| formula | space group | theory | remark | result |
|---|---|---|---|---|
| intermetallic Y₅Al | C2/m, No. 12 | r²SCAN | - | elastic stiffness C11 80.0 GPa; elastic stiffness C12 32.5 GPa; elastic stiffness C13 19.9 GPa; elastic stiffness C22 79.9 GPa; elastic stiffness C23 34.2 GPa; elastic stiffness C33 71.9 GPa |
| Na3TmSi2O7 | P63 | r²SCAN shifted to the HSE06 gap | 4f levels left out | optical absorption edge at 1 μm⁻¹ (direct transitions only) 6.49 eV; computed energy difference ΔE (absorption onset minus band gap) 0.75 eV; optical absorption edge at 10 μm⁻¹ (direct transitions only) 7.07 eV; α at 589 nm (direct transitions only) 0.00 per μm; maximum theoretical PV efficiency for a 0.5-micrometer-thick absorber (direct absorption only) 0.0 % |